DFT results

| Crystal | Theory | Work of separation [J/m²] | Shortest distance across [Å] | Contact potential [eV] |
|---|---|---|---|---|
| Fd-3m ScNi2(111) on P63/mmc Hf(0001) | r2SCAN+rVV10 | 4.67 | 2.42 | 0.140 |